First-principles data

formula, symmetry, case, method, result
monoclinic Y6ScInN8, "C2/m, no. 12", -1% (001) biaxial strain, DFT-PBEsol, "E_strained − E_unstrained 3.424 meV per atom; average in-plane normal stress (+ tensile, − compressive) -3.923 GPa"
laitakarite (Bi4Se3), "R-3m, no. 166", +2.4% axial strain in the [0001] direction, r2SCAN+D3(BJ), "E_strained − E_unstrained 1.272 meV per atom; σ (uniaxial, tension positive) 0.540 GPa"
rhombohedral LuZnPO, "R-3m, no. 166", +2.4% axial strain in the [0001] direction, DFT-PBEsol, "E_strained − E_unstrained 4.665 meV per atom; σ (uniaxial, tension positive) 4.083 GPa"
Ga7AlTe3Se5, P3m1, +0.75% biaxial strain in the (0001) plane, rev-vdW-DF2, "E_strained − E_unstrained 0.787 meV per atom; average in-plane normal stress (+ tensile, − compressive) 0.695 GPa"
YScN2, C2/m, -4.5% uniaxial strain along [010], DFT-r2SCAN, "E_strained − E_unstrained 30.42 meV per atom; σ (uniaxial, tension positive) -16.69 GPa"
A-La2O3, -, +1% (11-20) biaxial strain, PET-OMat-S (machine-learned potential), "E_strained − E_unstrained 1.498 meV per atom; average in-plane normal stress (+ tensile, − compressive) 1.417 GPa"
monoclinic BaSb3, "P2_1/c, no. 14", -3.6% (001) biaxial strain, DFT-r2SCAN, "E_strained − E_unstrained 12.98 meV per atom; average in-plane normal stress (+ tensile, − compressive) -1.520 GPa"
V8O15, P-1, +0.75% uniaxial strain along [010], SevenNet-l3i5 (machine-learned potential), "E_strained − E_unstrained 0.293 meV per atom; σ (uniaxial, tension positive) 1.341 GPa"
rhombohedral Ti2PtNiSi2, "R3m, no. 160", "+2.4% strain along the [11-20] axis, no transverse cell relaxation", PET-OMat-S+D3(BJ) (machine-learned potential), "E_strained − E_unstrained 7.448 meV per atom; σ (uniaxial, tension positive) 6.496 GPa"
rhombohedral Li3SbS3, "R-3, no. 148", +2% (0001) biaxial strain, MACE-MPA-0 (machine-learned potential), "E_strained − E_unstrained 2.772 meV per atom; average in-plane normal stress (+ tensile, − compressive) 1.017 GPa"
Au12Zn3Cu, Im-3m, +2.4% biaxial strain in the (001) plane, DFT-r2SCAN, "E_strained − E_unstrained 3.950 meV per atom; average in-plane normal stress (+ tensile, − compressive) 1.344 GPa"
orthorhombic Sr2CaSe3, "Cmcm, no. 63", shear strain of +2.25% between the [001] and [010] directions, SevenNet-0+D3(BJ) (machine-learned potential), E_strained − E_unstrained 1.067 meV per atom; τ_shear 0.528 GPa
tetragonal CuMo8, "I4/mmm, no. 139", "+1.5% strain along the [110] axis, no transverse cell relaxation", EAM (force field), "E_strained − E_unstrained 3.861 meV per atom; σ (uniaxial, tension positive) 5.295 GPa"
LiNbO3-type ZnGeO3, "R3c, no. 161", -1.6% (11-20) biaxial strain, DFT (LDA), "E_strained − E_unstrained 5.783 meV per atom; average in-plane normal stress (+ tensile, − compressive) -6.285 GPa"
tetragonal IrMn, "P4/mmm, no. 123", shear strain of +3.6% between the [110] and [001] directions, MACE-MPA-0 (machine-learned potential), E_strained − E_unstrained 8.957 meV per atom; τ_shear 5.821 GPa
rhombohedral In6AlP5Sb2, "R3m, no. 160", +1.2% (0001) biaxial strain, DFT-PBEsol, "E_strained − E_unstrained 2.804 meV per atom; average in-plane normal stress (+ tensile, − compressive) 1.378 GPa"